DFT results

Q: What does HSEsol give for the calcium vacancy (V(Ca)) in calcium fluoride (CaF2) (Fm-3m) (most stable configuration of each charge state) (remark: the supercell may bias an open shell's anisotropy; not checked against measurements)?
A: The minimum dE_f/dε over defect orientations for biaxial tensile strain in the (001) plane, q = -1, EF at the VBM is -134 meV/%, the upper bound over defect orientations of the formation energy change per unit tensile biaxial strain in the (001) plane, charge -1, Fermi level at VBM is -58 meV/%, the rate of change of the formation energy with uniaxial-stress tensile strain along [110], q = -1, Fermi energy at the valence band edge, lowest value over orientations is -39 meV/% and the maximum strain derivative of the defect formation energy over orientations, uniaxial tension along [110], charge state -1, Fermi level at the VBM is -14 meV/%.

Q: What does rev-vdW-DF2 on r2SCAN+rVV10 geometries give for one H2O molecule in TiO2 (amorphous) (single-cell bottleneck, center-to-nearest-atom distance 2.04 Å in the pristine glass, closest approach 1.59 Å between H and O) (remark: not checked against measurements; a learned potential made the glass; for the intact gas, which may also react with the glass; the gas only turns or shifts at the saddle; a lower path may be missing)?
A: The activation energy for permeation, from the gas phase to the top of the easiest path through the glass is 1.57 eV and the energy barrier for diffusion along the easiest path through the glass (highest point minus lowest-energy site) is 1.94 eV.

Task: estimate the r²SCAN result for Co impurity in molybdenum monocarbide (MoC) (P-6m2) (chemical potentials bounded by the elemental phases or spontaneous vacancy formation, competing compounds not considered) (remark: this method missed its lab check).
Answer: equilibrium activation energy Q for diffusion via Mo vacancies in the Mo-rich limit, measured from its lowest-energy site 8.47 eV, Q (V_C mechanism, equilibrium, Mo-rich, from the most stable site) 5.55 eV, Q (V_Mo mechanism, equilibrium, C-rich, from the most stable site) 8.04 eV and equilibrium activation energy Q for diffusion via C vacancies in the C-rich limit, measured from its lowest-energy site 6.83 eV

Task: estimate the RPBE on rescaled r2SCAN geometries result for a free-standing 0.19 nm thick (100) film of Ir (Fm-3m) (1 atomic layer) (remark: the relaxation wasn't fully converged; functionals differ widely on its moments).
Answer: largest local magnetic moment on any atom 1.49 μ_B and summed site magnetic moments Σm_i per 1-atom cell 1.49 μ_B

Q: What does r²SCAN give for a Zn atom (neighbours O at 1.91, 1.93, 2.02 and 2.04 Å; nearest metal Ga at 3.05 Å; 4.2 Å from the defect) at an O vacancy holding one H (charge 0; as H on metal; the missing O was bonded to 3 Ga; nearest metals Ga at 1.5 Å, Ga at 2.0 Å, Ga at 2.7 Å, Zn at 2.8 Å and Zn at 3.4 Å) in amorphous Ga-Zn oxide (Ga:Zn = 2:1) (remark: not checked against measurements; a learned potential made the glass; the isotropic part lacks core polarization; this form is never the stable one in HSE06)?
A: The Fermi contact term a_iso for ⁶⁷Zn is 19.6 MHz, the zinc-67 principal hyperfine parameter A of smallest magnitude is 18.8 MHz, the intermediate-magnitude principal value of the ⁶⁷Zn hyperfine tensor is 19.0 MHz and the largest-magnitude ⁶⁷Zn A-tensor principal component is 21.0 MHz.

Task: estimate the HSE06+D3(BJ)//r2SCAN+rVV10 result for Ir4 cluster on freestanding monolayer MoS2 with one in 16 top S atoms missing (putative global minimum, unreacted with the surface) (remark: the same calculation in r2SCAN+rVV10 missed its lab check).
Answer: cluster binding energy per atom with respect to atoms in vacuum (> 0 if bound) 5.21 eV

Task: estimate the RPBE//r2SCAN+rVV10 result for the reaction PH2* → PH* + H* (decomposition of an adsorbed fragment; the group's H moves to a surface Si atom that is two bonds from its site, and its P atom bonds to a surface Si atom that is two bonds from its site) at the two atoms of one dimer (Si-PH2 and Si-H) on otherwise bare Si(001)-(2×1) strained −3.0% in plane (cell cross-section 2.22 nm² parallel to the surface) (remark: not checked against measurements; a bare dimer is flat rather than buckled in some state).
Answer: energy of reaction -0.06 eV and reaction energy to the product at the most stable site found -0.57 eV

Q: What does HSE give for an N dangling bond (backed by three Ga) near the interface of Si3N4 on the polar faces of GaN (0.8 Å into the GaN from interface 2, the N face, (000-1), of GaN against Si3N4, total charge 0, reaction: N-H + H′2 → N-H′ + HH′) (remark: one path at one site in one model; an end point may not be fully relaxed; more than one step, with one saddle converged; not checked against measurements)?
A: The transition-state energy relative to the isolated neutral passivated site and gas-phase H2 is 1.29 eV.

Task: estimate the B2GP-PLYP-D3(BJ)//ωB97X-D3(BJ) result for the gas-phase dissociative electron attachment e⁻ + Mo(iPrCp)H2 → MoH2 + iPrCp⁻ (remark: not checked against measurements).
Answer: minimum energy thermochemically required for the reaction at 0 K 1.91 eV

Q: What does HSE give for Mn substitutional at the Hf site of freestanding single-layer 1T-HfS2 (remark: such sites, shapes and spins missed their lab check)?
A: The spin magnetic moment per supercell, charge state -2 is 5 μ_B, the d_min(Mn–S) in charge state -2 is 2.62 angstrom and the q_Bader(Mn), charge state -2 is 1.29 e.

Task: estimate the r2SCAN on HSE06 geometries result for chlorine on the oxygen site (Cl(O)) in monoclinic zirconium dioxide (charge 0, spin 1/2, on the O site with 3 Zr at a mean 2.09 Å, about C1 symmetry, nucleus: Zr with 7 O at 2.06 to 2.28 Å, 3.12 Å from the atom with the most spin) (remark: hardly checked against measurements for such a metal; the orbital term is left out, and may be large; the isotropic part lacks core polarization; in a test radical the isotropic part was over 25% off the all-electron value).
Answer: Zr-91 spin-dipolar hyperfine constant A_dip (A∥ = A_iso + 2A_dip) -6.22 MHz

Q: What does DD-PBE0 on HSE06 geometries give for carbon on the nitrogen site (C(N)) in wurtzite aluminum nitride (net charge +2, electron spin 1/2, roughly Cs local symmetry) (remark: this charge is never the stable one; the ground state is unsure)?
A: The combined contribution of all aluminum atoms to the net spin magnetisation is 0.15 electrons, the combined contribution of all carbon atoms to the net spin magnetisation is 0.61 electrons and the combined contribution of all nitrogen atoms to the net spin magnetisation is 0.25 electrons.

Task: estimate the r2SCAN+rVV10 result for a surface Ru atom (bonded to 9 Ru, and to S of the adsorbate; level with the adsorbate-free surface's top heavy atom) beside reacted H2S (split into S (on Ru) and 2 × H (on Ru)) on clean (0001) surface of ruthenium (adsorption density 0.99 nm⁻²) (remark: other products may be lower).
Answer: minimum bond distance r_min(Ru–Ru) 2.59 angstrom, length of the longest ruthenium–ruthenium bond 2.79 angstrom and substrate–adsorbate bond distance d(Ru–S) 2.29 angstrom

Q: What does GGA-PBEsol give for Er-substituted polar orthorhombic ZrO2 with Er on 18.8% of cation sites and 4.69% of the O sites vacant to compensate it (fully relaxed, single Zr26Er6O61 SQS) (remark: not checked against measurements; the polar phase is strongly distorted; a more distorted form of the stress-free polar phase is lower)?
A: The a-axis lattice parameter is 5.223 angstrom, the cell length b is 5.111 angstrom and the c-axis length is 5.147 angstrom.

Task: estimate the harmonic transition-state theory on rev-vdW-DF2 result for the reaction SiH2* → SiH* + H* on Ni-terminated δ-Ni2Si(100) (axes b < a < c) (remark: this method missed its lab check on barriers; the surface itself rearranges).
Answer: log10(kf/s⁻¹) at 200 °C 10.3, log10(kf/s⁻¹) at 300 °C 10.8, log10(kf/s⁻¹) at 400 °C 11.2 and log10 of the reverse rate constant in s⁻¹ at 300 °C, per site at unit coverages 10.8

Task: estimate the ωB97M-V/C-PCM//B3LYP-D4 result for the aqueous cleavage of the Si-Si bond of Si(OSiH3)(SiH3)2-SiH3 (a cluster model of silicon under its native oxide) by water (microsolvated by 3 additional waters, in pure water, associative channel, not the lowest located) (remark: this method missed its lab check).
Answer: ΔG‡ at 25 °C (maximum rise in G from the reactants or any prior minimum) 131.2 kJ mol⁻¹

Task: estimate the RPBE//r2SCAN+rVV10 result for the reaction Si(nPr)Cl3 → SiC3H7Cl* + Cl* + Cl* (in which further bonds part too; Si(nPr)Cl3 = trichloro(propyl)silane) on bare tungsten(110) (cell footprint 1.13 nm²) (remark: not checked against measurements; other bonds change too).
Answer: reaction energy to the adsorbed products relative to the separated reactants (annealed surface) -1.78 eV

Q: What does BEEF-vdW on rescaled rev-vdW-DF2 geometries give for penetration of atomic oxygen into the silicon-terminated (111) surface of C54-phase TiSi2 (axes a < b < c, 1.5 O atoms/nm², from its most stable site on the surface to that up to 2.15 Å deep) (remark: not checked against measurements; the clean surface is partly reconstructed)?
A: The Ea (overall, without ZPE) is 2.05 eV.

Task: estimate the rev-vdW-DF2 result for Mo(NH2)(PF3)3 on Mo/N-terminated β-Mo2N(001).
Answer: nearest-neighbour distance from adsorbate Mo to surface Mo 2.76 angstrom, shortest adsorbate-to-substrate F–Mo bond distance 2.29 angstrom, shortest adsorbate-to-substrate P–Mo bond distance 2.64 angstrom, shortest adsorbate-to-substrate N–Mo bond distance 2.12 angstrom, d_max(Mo-P) within the adsorbate 2.31 angstrom and d_max(F-P) within the adsorbate 1.79 angstrom

Task: estimate the ωB97X-D3(BJ) result for gaseous ZrCl3(NHtBu)⁺ (doublet, cation of: (tert-butylamido)trichlorozirconium).
Answer: largest angle subtended at Zr by Cl and N 110 deg

Task: estimate the r2SCAN+rVV10 result for a surface Si atom (bonded to 3 Ge, and to O of the adsorbate; level with the adsorbate-free surface's top heavy atom) beside reacted butanal (turned into C4H9O (with H from the slab, on Si)) on dimerized (100) surface of Si0.5Ge0.5 with (2×1) periodicity and one hydrogen atom adsorbed on each dimer atom (adsorption density 0.82 nm⁻²) (remark: one random arrangement of the alloy; other products may be lower).
Answer: smallest bonded Si–Ge distance 2.40 angstrom, longest Si–Ge bond length 2.44 angstrom and substrate–adsorbate bond distance d(Si–O) 1.65 angstrom

Task: estimate the ωB97M-V//PBE0-D3(BJ) result for the gas-phase reaction SiCl3(NEt2) → SiCl3(NHEt) + C2H4 (remark: not checked against measurements).
Answer: ΔrH(298 K) 75.3 kJ mol⁻¹, ΔG (298 K, 1 bar) 24 kJ mol⁻¹, ΔG (500 K, 1 bar) -12 kJ mol⁻¹ and ΔG (700 K, 1 bar) -48 kJ mol⁻¹

Q: What does RPBE on r2SCAN geometries give for Co on Ti's site in TiN (Fm-3m) (rich limits set by the pure elements or spontaneous vacancies, ignoring other compounds) (remark: not checked against measurements)?
A: The solution energy of Co under Ti-rich conditions, relative to bulk Co is 2.89 eV and the solution energy of Co under N-rich conditions, relative to bulk Co is 1.13 eV.

Q: What does B3LYP-D4/C-PCM give for the first transition state in the aqueous oxidation of the Si-Si bond of Si(OH)3-SiH3 (a cluster model of silicon) by HO2⁻ (2 further explicit waters, etchant at 1 mol/L, multistep oxidation; at this point: Si-O forms)?
A: The Si–Si_LG distance (LG: leaving group) is 2.341 angstrom, the magnitude of the imaginary vibrational frequency is 70 cm^-1, the silicon–oxygen separation along the forming bond is 2.172 angstrom and the angle between the forming bond and the leaving-group bond is 79 deg.

Task: estimate the LC-ωPBE-D3(BJ)/SMD//B3LYP-D4 result for the cleavage of the Si–N bond in the silicon nitride model cluster Si(NHSiH3)2(OH)-NHSiH3 by aqueous OH⁻ in the presence of N(CH3)4⁺ (with 3 extra waters treated explicitly, 1 mol L⁻¹ preassembled etchant, via an associative path other than the lowest path identified) (remark: this method missed its lab check; ωB97M-V's Si-N barriers are far below those from measured etch rates).
Answer: ΔG‡ at 25 °C (maximum rise in G from the reactants or any prior minimum) 60.8 kJ mol⁻¹

Task: estimate the PBEsol on r2SCAN geometries result for Al on Ta's site in amorphous Ta40W35Si25 (mean over sites) (remark: not checked against measurements; a learned potential made the glass; only 2 sites gave a value).
Answer: formation energy of the substitutional atom, bulk Al and Ta references 0.45 eV

Task: estimate the scalar-relativistic LDA result for an isolated neutral W–Bi atom pair (lowest state found, referenced to the free atoms) (remark: not checked against measurements).
Answer: interaction energy at a separation of 1 Å 354.3 eV and interaction energy at a separation of 1.1 Å 227.2 eV

Task: estimate the r2SCAN+rVV10 result for the reaction O-H* + TiCl4 → O-TiCl3* + HCl (first ligand exchange) on hydroxylated monoclinic HfO2(-111), with 2.3 terminal OH and 2.3 bridging OH per nm² (1.31 nm² cell).
Answer: Ti-O internuclear distance across the new bond in the optimized product structure 1.73 angstrom

Task: estimate the RPBE result for B19 MoPt (remark: not checked against measurements).
Answer: ballistic conductance per unit area across the (001) plane 0.493 ×10¹⁵ S/m², ballistic conductance per unit area across the (100) plane 0.790 ×10¹⁵ S/m², ballistic conductance per unit area across the (010) plane 0.847 ×10¹⁵ S/m², ballistic conductance per unit area across the (110) plane 0.913 ×10¹⁵ S/m², ballistic conductance per unit area across the (101) plane 0.710 ×10¹⁵ S/m² and ballistic conductance per unit area across the (011) plane 0.821 ×10¹⁵ S/m²

Task: estimate the r2SCAN on r2SCAN+rVV10 geometries result for a surface Si atom (bonded to 4 Ni, and to S of the adsorbate; level with the adsorbate-free surface's top heavy atom) beside reacted MeSH (split into CH3S (on Si) and H (on Si)) on clean (010) face of orthorhombic NiSi (Pnma, shortest axis b) (adsorption density 0.89 nm⁻²) (remark: the thin slab distorts; the surface is metastable, as it has a lower form; other products may be lower).
Answer: ground-state Bader charge of Si 0.72 e and final-state partial charge on Si from Bader analysis, including the charge of the core hole -0.10 e

Q: What does DD-PBE0 give for a peroxide O-O dimer (self-trapped holes, defect charge +2) in amorphous In-Ga-O (1:2 In:Ga) (average for sites at the top of the valence band, Fermi energy at the bottom of the conduction band, relative to the film without the defect) (remark: a learned potential made the glass; not checked against measurements, and a related check on crystals missed)?
A: The defect formation energy E^f[X^q] for q = +2 is 4.44 eV.

Task: estimate the CCSD(T)//PBE0-D3(BJ) result for the gas-phase reaction Be(NEt2)2 → Be(NHEt)(NEt2) + C2H4 (remark: not checked against measurements).
Answer: enthalpy of activation at 298 K (one step) 287.6 kJ mol⁻¹